Calculated properties

PBE+D3 run on CdSnSi2O7 [C2] finished: computed electronic band gap = 2.9 eV